{"compound": "Mg2CdZnTe4", "space_group": "Cm", "method": "HSEsol", "remark": "doubtful: it includes the strain energy of another functional's geometry", "energy of mixing from Cd3ZnTe4 and Mg3ZnTe4 in the Cm structure [meV/atom]": 0.892}